Calculated properties

Compound, Symmetry, Functional, Result
monoclinic La3NiIn, "C2/m, no. 12", r2SCAN meta-GGA, interband imaginary permittivity ε″ at 0.5 eV 77; interband imaginary permittivity ε″ at 0.75 eV 48; interband imaginary permittivity ε″ at 1 eV 36; interband imaginary permittivity ε″ at 1.25 eV 32; interband imaginary permittivity ε″ at 1.5 eV 27; interband imaginary permittivity ε″ at 2 eV 22
orthorhombic BaPdAl4, "Pmma, no. 51", r2SCAN meta-GGA, average imaginary part of the interband relative permittivity (800–2500 nm) 32
orthorhombic Mg3RhIn2, "Cmmm, no. 65", r2SCAN meta-GGA, density of electronic states at εF 0.38 per eV per atom
hexagonal La3RuAl3Sn2, "P-62m, no. 189", r2SCAN meta-GGA, wavelength of the reflectance dip 720 nm; reflectance at the dip minimum 46 %